First-principles data

* (010)-oriented orthorhombic ZnHg₂S₃ surface [Cmc2₁, No. 36], film thickness 3.5 Å: r2SCAN+D3(BJ)+SOC electron affinity χ 4.06 eV